Calculated properties

1. A15 V3Co, Al_V center, 1 in 24: HSE N(E) within ~0.4 eV of EF 0.478 states/eV per atom
2. Mn2IrN (P-6m2): GGA-PBEsol heat of formation -0.4 eV/atom
3. CuSbSnS4 (Imma): r2SCAN-L N(E) within ~0.4 eV of EF 0.234 states/eV per atom
4. In4PAsSb2 (Amm2): r²SCAN volume 31 Å3/atom
5. Ga4Al2PAs5 (Pm): r²SCAN computed widest gap in the density of states around EF 1.617 eV, computed energy gap between occupied and unoccupied states 1.617 eV
6. RuSn4 (Ccce), (110) facet, 10.9 Å film: r²SCAN (remark: doubtful: the reference from which the result counts may be unsound) surface formation energy 0.8 J m-2
7. antimony oxysulfide (Cmc21), (110) facet, 14.8 Å film: HSE computed energy gap 2.3 eV
8. Ga3As2Sb (P-4m2), neutral Ga_As center (site 1 of 3), 24-atom cell: HSE computed widest gap in the density of states around EF 0.509 eV, computed energy gap between occupied and unoccupied states 0.000 eV